* Ba4SbBiO in I4mm: DFT (PBEsol) elastic-constant Debye temperature TD 180.5 K
* LaGaSe2 in Pmc2_1: HISS elastic-constant Debye temperature TD 291.4 K
* W2FeB2 in Immm: DFT (PBEsol) elastic-constant Debye temperature TD 586.3 K
* Ba3Sc2S6 in I4/mmm: DFT (PBEsol) elastic-constant Debye temperature TD 280.0 K
* Mg4BeSe2Te3 in Imm2: HSEsol elastic-constant Debye temperature TD 234.3 K
* Na3ZnF6 in C2/m: DFT (PBEsol) elastic-constant Debye temperature TD 320.2 K
* InGaAlN3 in P3m1: DFT (PBEsol) elastic-constant Debye temperature TD 545.8 K
* HfZrP2S2 in Imm2: DFT (PBEsol) elastic-constant Debye temperature TD 463.1 K
* BeCd3S2Te2 in Cm: DFT (PBEsol) elastic-constant Debye temperature TD 203.9 K
* Cs2GeCl5I in I4mm: BEEF-vdW elastic-constant Debye temperature TD 123.1 K
* SrLa2S2H4 in I4/mmm: DFT (PBEsol) elastic-constant Debye temperature TD 394.8 K
* Ni2CuAl in I4/mmm: hybrid DFT (HSE06) elastic-constant Debye temperature TD 472.2 K
* ZnSiN2 in R-3m: DFT (PBEsol) elastic-constant Debye temperature TD 754.8 K
* CsRb2WO3F3 in R3: DFT (PBEsol) elastic-constant Debye temperature TD 203.7 K
* LaPd2Sb in R-3m: DFT (PBEsol) elastic-constant Debye temperature TD 215.5 K
* Ag2CdSiSe2Te2 in C2: MACE-MPA-0 (machine-learned potential) elastic-constant Debye temperature TD 164.4 K
* AuAg in P-6m2: DFT (PBEsol) elastic-constant Debye temperature TD 198.5 K
* MgAg2TiS4 in I-4: DFT (PBEsol) elastic-constant Debye temperature TD 210.5 K
* Pt4ZnCuAl2 in Cmmm: DFT (PBEsol) elastic-constant Debye temperature TD 341.6 K
* Sr2Ag2SeTeF2 in P4mm: DFT (PBEsol) elastic-constant Debye temperature TD 246.5 K
* CaPdH6 in R-3m: PBEsol+SOC elastic-constant Debye temperature TD 454.9 K
* K4SeSO6 in P3m1: DFT (PBEsol) elastic-constant Debye temperature TD 185.8 K
* K2HgSiSe4 in I-42m: vdW-DF2 elastic-constant Debye temperature TD 158.1 K
* MoAl2 in Cmmm: HSE12s elastic-constant Debye temperature TD 545.6 K